* Ru₂LaGeP (space group No. 107), +2% biaxial strain parallel to (001): SevenNet-0 (machine-learned potential) E_strained − E_unstrained 8.578 meV/atom, direction-averaged in-plane stress σ_ip (positive for tension) 3.596 GPa